| Formula | Symmetry | Case | Method | Remark | Energy of substitution [eV] |
|---|---|---|---|---|---|
| orthorhombic Zn3STe2 | No. 21 | aluminum at the zinc position (next to 4 Te), 1 out of 12 | r2SCAN | - | 1.04 |
| orthorhombic ZrTi2N | No. 65 | tin at the titanium position, 1 out of 18 | r2SCAN+D3(BJ)-ATM+SOC | doubtful: it includes the strain energy of another functional's geometry | 2.00 |
| Hf6PdIn2 | P-62m | Sn substituting for In, 1 in 6 | HSE06 | - | -0.72 |
| M-type gadolinium tantalate | - | lutetium at the tantalum position, 1 out of 4 | PBEsol | - | 3.84 |
| V3Co2Ga2 | R-3m | Ta substituting for V (next to 4 Co, 6 Ga and 4 V), 1 in 12 | MACE-MPA-0 (machine-learned potential) | - | 0.62 |
| orthorhombic CsCeCuS3 | No. 63 | praseodymium at the cerium position, 1 out of 6 | SevenNet-0+D3(BJ) (machine-learned potential) | - | 0.35 |
| cubic IrBiSe | No. 198 | lead at the bismuth position, 1 out of 8 | LDA | doubtful | 0.57 |
| tetragonal V3Al | No. 123 | iron at the vanadium position (9-fold site), 1 out of 24 | MACE-MPA-0 (machine-learned potential) | - | -0.21 |
| tetragonal Co2B (dicobalt boride) | No. 140 | zinc at the cobalt position, 1 out of 16 | PBEsol | - | 0.60 |
| monoclinic MgZn3SSe3 | No. 8 | gold at the magnesium position, 1 out of 4 | PET-OMat-S (machine-learned potential) | - | 3.17 |
| A15 V3Ge | - | silicon at the vanadium position, 1 out of 24 | r2SCAN | - | 0.06 |
| orthorhombic CaCu2O4 | No. 53 | zinc at the copper position, 1 out of 8 | r2SCAN | doubtful: two programs disagree under PBEsol | -0.30 |
| β-lead dioxide | - | tin at the lead position, 1 out of 8 | PBEsol | - | -2.42 |
| tetragonal UCu4Al8 | No. 139 | iron at the copper position, 1 out of 8 | rVV10 | doubtful: it includes the strain energy of another functional's geometry | -0.63 |
| zinc blende beryllium telluride | - | bromine at the tellurium position, 1 out of 27 | MACE-MPA-0 (machine-learned potential) | - | 0.54 |
| tetragonal NaBTiO4 | No. 82 | indium at the boron position, 1 out of 5 | HSE06 | doubtful: it includes the strain energy of another functional's geometry | 3.46 |
| tetragonal Nb4O5 | No. 137 | carbon at the oxygen position (site 2 of 2), 1 out of 20 | BEEF-vdW | doubtful: it includes the strain energy of another functional's geometry | 5.22 |
| monoclinic Ge3SiC | No. 8 | boron at the carbon position (next to 3 Ge and 1 Si), 1 out of 6 | HSE06 | - | -0.91 |
| orthorhombic TaNb3Mo4 | No. 47 | tungsten at the molybdenum position (next to 4 Nb and 4 Ta), 1 out of 16 | HSE06 | doubtful: it includes the strain energy of another functional's geometry | 0.22 |
| trigonal SrLaPd2As2 | No. 164 | potassium at the strontium position, 1 out of 4 | BLYP | doubtful: it includes the strain energy of another functional's geometry | 1.84 |
| trigonal W2MoS5Te | No. 156 | arsenic at the sulfur position (site 2 of 5), 1 out of 20 | HSE06+D3(BJ) | doubtful: it includes the strain energy of another functional's geometry | 2.06 |
| tetragonal Mn2IrCo2PtAl2 | No. 115 | iron at the cobalt position (site 1 of 2), 1 out of 8 | PET-OMat-S (machine-learned potential) | - | 0.38 |
| tetragonal BiAlO3 | No. 99 | mercury at the aluminum position, 1 out of 8 | HSE06 | doubtful: it includes the strain energy of another functional's geometry | 9.60 |
| monoclinic ScZr4 | No. 12 | titanium at the zirconium position, 1 out of 24 | HSE06 | - | 0.21 |